First-principles data

formula	space group	system	theory	energy of substitution [eV]
sodium manganese silicate (Na$_2$MnSiO$_4$)	Pc, monoclinic	$\mathrm{Li_{Na}}$ center (site 1 of 2), 1 in 8	r2SCAN meta-GGA	-0.3